Calculated properties

the ordered Hg₀.₅Zn₀.₅S₀.₅Se₀.₅ (112̄0) surface (P3m1) (4.0 Å film) was studied in PBEsol, where its mean distance to the nearest neighbour equals 2.338 Å, its distance between the film's outermost nuclei equals 2.810 Å and its shortest distance between two atoms equals 2.244 Å.
Within PBE, a (100)-cut slab of ordered W₀.₅Mo₀.₅Si₂ (about 8 Å thick ({001} on the underlying tetragonal axes), with Ge for the outermost Si) is found to have a mean distance to the nearest neighbour of 2.623 Å, a height between the outermost atoms of 6.789 Å and a distance from a replaced site to the nearest atom of the rest of the film of 2.706 Å.
Within PBE, the cubic GaSb (110) surface (13.2 Å film) is found to have a mean distance to the nearest neighbour of 2.681 Å, a distance between the film's outermost nuclei of 11.54 Å and a shortest distance between two atoms of 2.665 Å.
The (100) surface of rutile VO2 (P42/mnm) (9.1 Å film) was studied in PBEsol, where its mean distance to the nearest neighbour equals 1.825 Å, its distance between the film's outermost nuclei equals 8.753 Å and its shortest distance between two atoms equals 1.743 Å.
the Ta₂C (001) surface (Pbcn) (10.7 Å film) was studied in PBEsol, where its mean distance to the nearest neighbour equals 2.125 Å, its distance between the film's outermost nuclei equals 9.267 Å and its shortest distance between two atoms equals 2.072 Å.
the Ti₃CN₂ (101̄0) surface (P3̄m1) (5.2 Å film) was studied in PBE, where its mean distance to the nearest neighbour equals 1.936 Å, its distance between the film's outermost nuclei equals 4.018 Å and its shortest distance between two atoms equals 1.903 Å.
Within PBE, a (112̄0)-cut slab of LuScSbBi (about 9 Å thick, with P for the outermost Bi) is found to have a mean distance to the nearest neighbour of 2.739 Å, a height between the outermost atoms of 6.934 Å and a distance from a replaced site to the nearest atom of the rest of the film of 2.560 Å.
the SnPbGe₂ (100) surface (Pmn2₁) (4.4 Å film) was studied in PBEsol, where its mean distance to the nearest neighbour equals 2.656 Å, its distance between the film's outermost nuclei equals 2.927 Å and its shortest distance between two atoms equals 2.628 Å.
A (100)-cut slab of ordered GaAs₀.₄Sb₀.₆ (about 8 Å thick ({110} on the underlying cubic axes), with P for the outermost As) was studied in PBEsol, where its mean distance to the nearest neighbour equals 2.483 Å, its height between the outermost atoms equals 7.110 Å and its distance from a replaced site to the nearest atom of the rest of the film equals 2.339 Å.
Within PBE, the BN (110) surface (F4̄3m) (12.8 Å film) is found to have a mean distance to the nearest neighbour of 1.537 Å, a distance between the film's outermost nuclei of 11.52 Å and a shortest distance between two atoms of 1.459 Å.
the MnSe₂ (001) surface (Pa3̄) (11.6 Å film) was studied in PBEsol (remark: not the ground state), where its mean distance to the nearest neighbour equals 2.372 Å, its distance between the film's outermost nuclei equals 10.59 Å and its shortest distance between two atoms equals 2.354 Å.
Within PBEsol, a (0001) slab of low quartz (SiO₂) (9.1 Å film) is found to have a mean distance to the nearest neighbour of 1.595 Å, a distance between the film's outermost nuclei of 8.161 Å and a shortest distance between two atoms of 1.525 Å.
Within PBEsol, the (100) surface of HfCoNiSi2 (I-4m2) (5.5 Å film) is found to have a mean distance to the nearest neighbour of 2.311 Å, a distance between the film's outermost nuclei of 4.134 Å and a shortest distance between two atoms of 2.166 Å.
A (0001)-cut slab of AgMg₃ (about 12 Å thick, with Cd for the outermost Ag) was studied in PBEsol, where its mean distance to the nearest neighbour equals 3.006 Å, its height between the outermost atoms equals 10.06 Å and its distance from a replaced site to the nearest atom of the rest of the film equals 3.058 Å.
the MnFeNi (100) surface (I4mm) (3.6 Å film) was studied in PBEsol, where its mean distance to the nearest neighbour equals 2.371 Å, its distance between the film's outermost nuclei equals 2.956 Å and its shortest distance between two atoms equals 2.228 Å.
Within PBE+D3(BJ), an atomically thin sheet of 1T'-MoTe₂ (2 layers) is found to have a mean distance to the nearest neighbour of 2.732 Å, a height between the outermost atoms of 10.88 Å and a mean spacing of the layers of 6.750 Å.
Within PBEsol, the RuIr (112̄0) surface (P6̄m2) (6.8 Å film) is found to have a mean distance to the nearest neighbour of 2.578 Å, a distance between the film's outermost nuclei of 5.157 Å and a shortest distance between two atoms of 2.574 Å.
Within PBE, the AgCu₂Sn (010) surface (P2₁/m) (4.5 Å film) is found to have a mean distance to the nearest neighbour of 2.669 Å, a distance between the film's outermost nuclei of 2.510 Å and a shortest distance between two atoms of 2.531 Å.
the B2 NiAl (110) surface (8.2 Å film) was studied in PBE, where its mean distance to the nearest neighbour equals 2.457 Å, its distance between the film's outermost nuclei equals 6.270 Å and its shortest distance between two atoms equals 2.414 Å.
An atomically thin sheet of ordered Hf₀.₅Zr₀.₅NCl (C2/m) (1 layer) was studied in PBE+D3(BJ), where its mean distance to the nearest neighbour equals 2.324 Å, its height between the outermost atoms equals 6.242 Å, its lattice constant a equals 3.584 Å and its lattice constant b equals 6.208 Å.
the In₂O₃ (110) surface (C2/m) (12.7 Å film) was studied in PBEsol, where its mean distance to the nearest neighbour equals 2.050 Å, its distance between the film's outermost nuclei equals 12.06 Å and its shortest distance between two atoms equals 1.980 Å.
Within PBE, the ordered KSnAs₀.₅Sb₀.₅ (112̄0) surface (P3m1) (6.5 Å film) is found to have a mean distance to the nearest neighbour of 2.946 Å, a distance between the film's outermost nuclei of 5.681 Å and a shortest distance between two atoms of 2.605 Å.
the ordered CdS₀.₈Se₀.₂ (100) surface (Imm2) (4.2 Å film) was studied in r2SCAN, where its mean distance to the nearest neighbour equals 2.478 Å, its distance between the film's outermost nuclei equals 3.014 Å and its shortest distance between two atoms equals 2.464 Å.
Within PBEsol, the ordered InAs₀.₆Sb₀.₄ (100) surface (I4̄m2) (6.7 Å film) is found to have a mean distance to the nearest neighbour of 2.695 Å, a distance between the film's outermost nuclei of 5.178 Å and a shortest distance between two atoms of 2.634 Å.
A (112̄0)-cut slab of Zr (about 8 Å thick, with Nb for the outermost Zr) was studied in PBEsol, where its mean distance to the nearest neighbour equals 2.748 Å, its height between the outermost atoms equals 5.318 Å and its distance from a replaced site to the nearest atom of the rest of the film equals 2.662 Å.
the Zn₂CdHg₃Te₆ (010) surface (Cm) (13.4 Å film) was studied in r2SCAN, where its mean distance to the nearest neighbour equals 2.696 Å, its distance between the film's outermost nuclei equals 11.94 Å and its shortest distance between two atoms equals 2.579 Å.
Within PBEsol, the HfSnO₄ (010) surface (P2₁/m) (6.9 Å film) is found to have a mean distance to the nearest neighbour of 1.989 Å, a distance between the film's outermost nuclei of 5.796 Å and a shortest distance between two atoms of 1.942 Å.
Within PBE, the NiCuAl₂ (010) surface (Cm) (4.4 Å film) is found to have a mean distance to the nearest neighbour of 2.465 Å, a distance between the film's outermost nuclei of 3.035 Å and a shortest distance between two atoms of 2.401 Å.
Within PBE, the Y₂O₂Se (112̄0) surface (P3̄m1) (3.8 Å film) is found to have a mean distance to the nearest neighbour of 2.265 Å, a distance between the film's outermost nuclei of 2.378 Å and a shortest distance between two atoms of 2.099 Å.
Within PBE, the α-Al₂O₃ (0001) surface (8.7 Å film) is found to have a mean distance to the nearest neighbour of 1.804 Å, a distance between the film's outermost nuclei of 6.745 Å and a shortest distance between two atoms of 1.702 Å.
Within PBE+D3(BJ), an atomically thin sheet of HfSe₂ (P6₃/mmc) (3 layers) is found to have a mean distance to the nearest neighbour of 2.691 Å, a height between the outermost atoms of 16.22 Å and a mean spacing of the layers of 6.428 Å.
Within PBEsol, the (100) surface of Mn2AlB2 MAB phase (Cmmm) (7.2 Å film) is found to have a mean distance to the nearest neighbour of 2.002 Å, a distance between the film's outermost nuclei of 5.868 Å and a shortest distance between two atoms of 1.752 Å.